First-principles data

crystal, system, method, remark, lower limit of the log10 uptake rate ratio (H-terminated SiGe to HfO2) at 250 °C, lower limit of the log10 uptake rate ratio (H-terminated SiGe to HfO2) at 400 °C, lower limit of the log10 uptake rate ratio (H-terminated SiGe to HfO2) at 550 °C, upper limit at 250 °C of the common logarithm of the rate of uptake on SiGe with H termination normalised to that on HfO2, upper limit at 400 °C of the common logarithm of the rate of uptake on SiGe with H termination normalised to that on HfO2, upper limit at 550 °C of the common logarithm of the rate of uptake on SiGe with H termination normalised to that on HfO2
"H-passivated Si0.5Ge0.5(100)-(2×1) surface, one H on each dimer atom, against amorphous HfO2 with an OH density of 6.7 per nm²", "initial uptake of MoO2Cl2 with no inhibitor, p_precursor = 10 Pa", transition-state theory on r²SCAN+rVV10 (no better than guessing on published processes), "this method missed its lab check on sticking probabilities; first steps on ideal surfaces, not a film's selectivity; one patch of a glass that a learned potential made; the limits are for a further step that takes 1 s or no time; this approach missed its lab check on selectivity", -9.8, -9.1, -8.1, -7.1, -6.5, -6.0